Within WC, CaCoNiSi2 [P42/mmc] is found to have a near-Fermi-level density of states (DOS, window half-width ≈ 0.2 eV) of 0.718 states/eV per atom.
cubic Rh7Al [Fm-3m, No. 225] was studied in LDA, where its near-Fermi-level density of states (DOS, window half-width ≈ 0.2 eV) equals 0.989 states/eV per atom.